DFT results

1. Rb2Al2Sb2O7 (space group No. 164): HSE06 hybrid DFT calculated smallest valence-to-conduction band separation at the same k-point 4.79 eV
2. xenotime ErPO4: HSE06 hybrid DFT (remark: 4f levels left out) calculated smallest valence-to-conduction band separation at the same k-point 8.10 eV, bandgap calculated with spin–orbit coupling (SOC) 8.09 eV
3. ZnMnF6 (space group No. 225): HSE06 hybrid DFT calculated smallest valence-to-conduction band separation at the same k-point 4.78 eV, crystal density 3.49 g cm⁻³, decomposition energy ΔEd (compound minus competing phases) 13 meV/atom
4. monoclinic Lu4Al2O9: HSE06 hybrid DFT calculated smallest valence-to-conduction band separation at the same k-point 5.79 eV
5. SmBiO4 (space group C2/c): HSE06 hybrid DFT (remark: 4f levels left out) calculated smallest valence-to-conduction band separation at the same k-point 2.34 eV, bandgap calculated with spin–orbit coupling (SOC) 2.27 eV
6. K2NiF4-type Rb2MnF4: r2SCAN+U calculated smallest valence-to-conduction band separation at the same k-point 4.01 eV, bandgap calculated with spin–orbit coupling (SOC) 3.92 eV
7. CdZnGe2P4 (space group I-4): HSE06 hybrid DFT calculated smallest valence-to-conduction band separation at the same k-point 1.89 eV, bandgap calculated with spin–orbit coupling (SOC) 1.85 eV, crystal density 4.36 g cm⁻³, decomposition energy ΔEd (compound minus competing phases) 10 meV/atom
8. Cs2AgBiF6 (space group No. 225): HSE06 hybrid DFT calculated smallest valence-to-conduction band separation at the same k-point 5.14 eV